r2SCAN+rVV10 run on rhombohedral HgMgLi2I6 (R3) finished: hull distance = 35 meV/atom, cohesive energy per atom = 2.43 eV per atom, crystal density = 5.04 g/cc, E_form (SOC) = -0.965 eV per atom